AlB2P3 (P3m1, no. 156), uniaxially strained by +1.5% along [0001] by HSE06 -> mean ε_trans -0.235 %
SnNa2K2O4 (C2/m, no. 12) by SevenNet-l3i5+D3(BJ) (machine-learned potential) -> bulk modulus K 50 GPa
PbPtZr (F-43m, no. 216) by PBEsol -> bulk modulus K 136 GPa
Li2Rb2TeSe (Imma, no. 74), uniaxially strained by +1% along [001] by PBEsol -> elastic strain energy 0.201 meV atom⁻¹, applied uniaxial stress (σ > 0 for tension) 0.222 GPa